DFT results

We ran TPSS on Ca3Mg3Ge2O2 (space group Fmm2, No. 42) (remark: doubtful: it includes the strain energy of another functional's geometry) and found that its energy of mixing from Ca3GeO and Mg3GeO in the Imma structure is 17.86 meV/atom. When CaMg5Ge2O2 (space group Imm2, No. 44) is calculated with rev-vdW-DF2 (remark: doubtful: it includes the strain energy of another functional's geometry), the energy of mixing from Ca3GeO and Mg3GeO in the Imma structure is 20.87 meV/atom.